Computed values

compound, symmetry, system, functional, calculated energy band gap [eV]
C4H9PO4S, Pc, "+3% uniaxial strain along [001], other dimensions held", HSE06+D3(BJ), 5.4
trigonal CGeSi, P-3m1, -, PBEsol, 0.0